DFT results

revTPSS gives the (010) facet of MgHg2S3 [Imm2] (12.3 Å thick) a valence band maximum below the vacuum level of 6.0 eV.

HSE06 hybrid DFT predicts that the (10-10) facet of PbSnS2 [P-3m1] (11.9 Å thick) (remark: doubtful: the cells may differ in a second way, such as a distortion that only some of them made, so their differences needn't come from the stated change) has a valence band maximum below the vacuum level of 5.1 eV.